HSE06 gives a pair made of a N dopant on an O site and a Sr dopant on a Hf site in ordered Hf₀.₅Zr₀.₅O₂ (#7) (polar orthorhombic phase, Hf and Zr in alternate (001) planes, charge 0, spin 1/2, on the O site with 2 Hf and 1 Zr at a mean 2.11 Å, about C1 symmetry, nucleus: Hf with 7 O at 2.03 to 2.37 Å, 3.0 Å from the atom with the most spin) (remark: the isotropic part lacks core polarization) a principal ¹⁷⁷Hf hyperfine value (smallest in size) of 8.35 MHz, a principal ¹⁷⁷Hf hyperfine value (middle in size) of 8.61 MHz and a principal ¹⁷⁷Hf hyperfine value (largest in size) of 13.3 MHz.
PBE0-D3(BJ)/SMD//B3LYP-D4 predicts that wet-chemical Ge-Si bond oxidation in SiGe (Ge(SiH₃)₂(OH)-SiH₃ cluster) by aqueous H₂O₂ containing NH₃ (+3 explicit H2O, [preassociated etchant] = 1 M, stepwise oxidation) (remark: this method missed its lab check; ωB97M-V's barriers for Ge and SiGe are far above those from measured etch rates) has a Gibbs energy barrier at 25 °C (largest rise from the reactants or any minimum reached first) of 49.6 kJ/mol and a log10 of the Eyring rate per bond in s⁻¹ (25 °C, 1 mol/L of preassociated etchant) of 4.1.
ωB97M-V//ωB97X-D3(BJ) predicts that the gas-phase adduct of MoI₄ with H₂O₂ preceding protonolysis to Mo(OOH)I₃ and HI (triplet state) (remark: not checked against measurements) has an enthalpy at 298 K relative to the separated reactants of -49.6 kJ/mol.
HSE06 gives V_O in a-Ga-Sn-O (Ga:Sn = 1:1) (O site with 2 Ga + 1 Sn neighbours, averaged over 3 sites) (remark: a learned potential made the glass; not checked against measurements; the RPA puts such levels lower in energy; some of its traps are shallow in r2SCAN, and may ionise in a larger cell; at some sites another trap is over 1 eV lower) a transition level below conduction band (+2/0) of -0.35 eV, a transition level below conduction band (+2/0, after any downhill hop at each charge) of -0.62 eV and a transition level below conduction band (+2/0, with both charges kept at one site) of -0.22 eV.
PBEsol gives zirconium (#194) (under (0001)[1-100] shear, all other stress components relaxed) a true shear stress (at 17.5% shear strain) of 2.52 GPa, a true shear stress (at 18.4% shear strain) of 2.48 GPa, a true shear stress (at 19.2% shear strain) of 2.40 GPa and a true shear stress (at 21% shear strain) of 2.01 GPa.
PBEsol gives Pd₂Al₃ (#164) (D5_13, tensile loading in the [2-1-10] direction under uniaxial stress) (remark: the same calculation in r2SCAN missed its lab check; in r2SCAN an instability sets in before the peak) an ideal tensile strength (first peak of the true stress) of 20.8 GPa.
r2SCAN+rVV10//rev-vdW-DF2 predicts that SiH3SiH2SiH2 adsorbed on Co/Si-terminated CoSi(100) precovered with 13.7 Si per nm² (1.17 nm² cell) (remark: the same calculation in rev-vdW-DF2 missed its lab check on clean surfaces; an adsorbate has partly split; an adsorbed state may be short-lived; the clean surface was searched harder than the layer; the slab's lower magnetic state isn't used) has a change in adsorption energy from the clean surface (positive if weaker) of 3.01 eV.
LAK on r2SCAN geometries gives an In atom (bonded to 6 O; 3.98 Å from the defect) at an O vacancy (charge +2; the missing O was bonded to 2 In, 1 Ga and 1 Zn; nearest metals Ga at 1.6 Å, Zn at 2.1 Å, In at 2.6 Å, In at 2.8 Å and Zn at 3.4 Å) in a-In–Ga–Zn–O with cation ratio In:Ga:Zn = 2:1:2 (remark: such values missed their lab check, which had only other elements; a learned potential made the glass) a quadrupole coupling C_Q of ¹¹⁵In of -188 MHz.
r²SCAN gives a pair made of an Al dopant on a Ga site and a Ca dopant on a Ga site in β-gallium(III) oxide (q = -1, 6-fold coordinated Ga site, host Ga–O bond lengths 1.94–2.07 Å) (remark: such values missed their lab check) an initial-state O 1s binding-energy shift from the perfect crystal (one atom 1.3 Å from the defect's centre) of -1.37 eV, an initial-state O 1s binding-energy shift from the perfect crystal (one atom 1.5 Å from the defect's centre) of -0.92 eV, an initial-state O 1s binding-energy shift from the perfect crystal (one atom 2.4 Å from the defect's centre) of -0.43 eV, an initial-state O 1s binding-energy shift from the perfect crystal (one atom 2.5 Å from the defect's centre) of -0.50 eV, an initial-state O 1s binding-energy shift from the perfect crystal (one atom 2.7 Å from the defect's centre, the lower in value of 2 sorts there) of -1.21 eV and an initial-state O 1s binding-energy shift from the perfect crystal (one atom 2.7 Å from the defect's centre, the higher in value of 2 sorts there) of -0.85 eV.
PBEsol gives a 2-atom Mg cluster on bare tetragonal W2N(001), of the β-Mo2N type (lowest flat-lying form) (remark: the surface is metastable, as it has a lower form) a shortest Mg-Mg distance within the cluster of 3.10 Å, a shortest distance to a surface N atom of 2.12 Å, a net Bader charge on the cluster of 2.11 e, a net Hirshfeld spin moment on the cluster of 0.0 μB and an adhesion energy against the free cluster frozen in this shape (positive if bound) of 4.24 eV.
PBEsol on HSE06 geometries predicts that a pair made of a N dopant on an O site and an interstitial Cu atom in corundum (aluminum oxide) (charge +3, spin 3/2, about C1 symmetry, nucleus: Cu with 5 O at 1.91 to 1.98 Å, 1 N at 1.93 Å and 1 Al at 2.28 Å, part of the defect, 1.93 Å from the atom with the most spin) (remark: transition-metal guests' couplings missed their lab check; the orbital term is left out, and may be large) has an axial ⁶³Cu hyperfine coupling b (A∥ = a + 2b) of -8.23 MHz.
LAK on r2SCAN geometries gives an O atom (bonded to 1 In and 3 Zn; 2.62 Å from the defect) at interstitial H (charge -1; as H on metal; nearest metals Zn at 1.6 Å, In at 1.9 Å, In at 2.3 Å, Zn at 3.0 Å and Zn at 3.5 Å) in a-In–Ga–Zn–O with cation ratio In:Ga:Zn = 3:1:1 (remark: such values missed their lab check; a learned potential made the glass; usually not the lowest form at this charge) a quadrupole coupling C_Q of ¹⁷O of -0.63 MHz.
r²SCAN gives a Ga atom (bonded to 4 O; 3.27 Å from the defect) at an O vacancy holding one H (charge -1; as H on metal; the missing O was bonded to 1 In, 1 Ga and 2 Zn; nearest metals Ga at 1.9 Å, Zn at 2.1 Å, In at 2.4 Å, Zn at 2.6 Å and In at 3.3 Å) in a-In–Ga–Zn–O with cation ratio In:Ga:Zn = 1:1:4 (remark: such values missed their lab check; a learned potential made the glass; it may ionize in a larger cell; metals trap two of the electrons, and in HSE06 such forms are almost never as stable as charge +1) a quadrupole coupling C_Q of ⁷¹Ga of -13.6 MHz and a field-gradient asymmetry η of 0.69.
r2SCAN+rVV10 predicts that Be-doped antipolar orthorhombic Pbca ZrO₂ with 3.12% Be on the cation sites and 1.56% charge-compensating O vacancies on the O sites (in-plane cell vectors of the polar phase's (001) plane scaled by -2% biaxial strain, own orientation of lowest energy, one special quasi-random Zr₃₁BeO₆₃ cell) (remark: not checked against measurements) has a calculated band gap (counting any defect levels) of 4.21 eV.
r²SCAN gives a pair made of a B dopant on a Si site and a C dopant on a N site in beta-silicon nitride (N sublattice position coordinated by 3 Si atoms, mean separation 1.73 Å, total spin magnetization 0 μB (charge state +2), 1 μB (charge state +1)) (remark: a lower electronic state was found; one charge would lose its carrier to a band; such energies were too low in their lab check) a vertical emission energy if radiative (electron capture at charge +2) of 3.55 eV and a vertical photoionization energy (hole release from charge +2) of 1.44 eV.
DD-RSH-CAM predicts that an Er dopant on a Hf site in hafnon (hafnium orthosilicate) has a distance from the Er atom to its nearest neighbour, O (charge +1) of 2.13 Å, a displacement of the Er atom from the lattice site (charge +1) of 0.22 Å, a distance from the Er atom to its nearest neighbour, O (charge 0) of 2.15 Å, a displacement of the Er atom from the lattice site (charge 0) of 0.11 Å, a distance from the Er atom to its nearest neighbour, O (charge -1) of 2.23 Å and a displacement of the Er atom from the lattice site (charge -1) of 0.00 Å.
optB86b-vdW on r2SCAN geometries predicts that an interstitial Na atom in niobium diboride (#191) (remark: not checked against measurements; it pushes an atom of B off its site) has a solution energy (against bulk Na) of 11.30 eV.
r²SCAN gives an O atom (neighbours Ga at 1.97 Å (which has 4 O), Zn at 1.97 Å (4 O), Ga at 1.98 Å (4 O), Zn at 2.13 Å (4 O); 2.61 Å from the defect) at an O vacancy holding two H (charge 0; as two H on metals; the missing O was bonded to 2 Ga and 1 Zn; nearest metals Ga at 1.8 Å, Zn at 2.0 Å, Zn at 3.0 Å, Zn at 3.1 Å and Ga at 3.2 Å) in amorphous Ga-Zn oxide (Ga:Zn = 1:1) (remark: such values missed their lab check; a learned potential made the glass; includes a lasting rearrangement of the glass) a quadrupole coupling C_Q of ¹⁷O of 5.41 MHz and a field-gradient asymmetry η of 0.85.
r2SCAN-D4/SMD//B3LYP-D4 with no outer waters gives the aqueous conversion of [Zr(C6H5O)(OH)3(H2O)2] (distorted octahedral, singlet, ligand bound by 1 phenolic O) to [Zr(C6H5O)(OH)3(H2O)] (trigonal bipyramidal, singlet, ligand bound by 1 phenolic O) (balanced by liquid water; ligand, in any protonation state: phenolate) (remark: not checked against measurements) a standard Gibbs energy change at 25 °C of 21.5 kJ/mol.
ωB97X-D3(BJ) gives the product complex of the gas-phase protolysis Mo((CH3)3CN)2(N(CH3)2)2 + HI → Mo((CH3)3CN)2(N(CH3)2)I + HN(CH3)2 (singlet) a Mo-N distance (bond that the reaction breaks) of 2.33 Å, a Mo-N Mayer bond order (bond that the reaction breaks) of 0.38, a H-I distance (bond that the reaction breaks) of 2.72 Å, a H-I Mayer bond order (bond that the reaction breaks) of 0.03, a Mo-I distance (bond that the reaction forms) of 2.80 Å and a Mo-I Mayer bond order (bond that the reaction forms) of 0.83.
optB88-vdW//rev-vdW-DF2 gives AlH(CH₃)₂ adspecies on the Al termination of NiAl(100) (remark: the same calculation in rev-vdW-DF2 missed its lab check on binding energies; some starts fell apart, so it may be short-lived) a harmonic free energy of adsorption at 10 Pa (200 °C) of -0.79 eV, a harmonic free energy of adsorption at 10 Pa (300 °C) of -0.52 eV and a harmonic free energy of adsorption at 10 Pa (400 °C) of -0.25 eV.
LAK on r2SCAN geometries predicts that AlN (P63mc) with Sn on 6.25% of the Al sites (3.0×10²¹ cm⁻³) (periodic array of neutral dopants, at the undoped r2SCAN lattice, no spin-orbit coupling) (remark: not checked against measurements) has a calculated mean energy of the minority-spin Sn s level in the gap (above the valence band edge) of 5.29 eV, a calculated bottom of the minority-spin Sn s level in the gap (above the valence band edge) of 5.09 eV, a calculated top of the minority-spin Sn s level in the gap (above the valence band edge) of 5.53 eV, a filling of the minority-spin Sn s level in the gap of 0.0 % and a share on Sn of the minority-spin Sn s level in the gap of 32 %.
RPBE//r2SCAN+rVV10 predicts that the etch step ClF3(g) → ClF2 (on 1 S and 1 Zn) + F (on 1 Zn) (ClF3 breaking its Cl-F bond) on bare zinc-blende ZnS(110) (1.22 nm² cell) (remark: not checked against measurements; a barrierless path may exist) has an activation barrier (from the adsorbed state) of 0.25 eV, a transition-state energy (relative to the separated reactants) of -0.21 eV and a reverse barrier of 0.43 eV.
PBEsol on HSE06 geometries gives a pair made of a N dopant on an O site and an interstitial H atom in alpha-quartz germania (#152) (charge +1, spin 1/2, about C1 symmetry, nucleus: H with 1 N at 1.04 Å, part of the defect, 1.04 Å from the atom with the most spin) an isotropic ¹H hyperfine coupling a of -43.3 MHz, an axial ¹H hyperfine coupling b (A∥ = a + 2b) of 25.2 MHz and a net spin on the atom (in its Voronoi cell) of 0.043 electrons.